Compound, Symmetry, Method, "Relative increase in electron-phonon resistivity with temperature at 300 K in r²SCAN (spin-orbit correction included, if any) [% per K]"
Ta3 W1, "Immm, orthorhombic", "Ziman's formula (on r²SCAN's electron-phonon coupling, with PBEsol's spin-orbit correction)", 0.355
B2 Nb2 Ta1, "P4/mbm, tetragonal", "Ziman's formula (on r²SCAN's electron-phonon coupling, with PBEsol's spin-orbit correction)", 0.433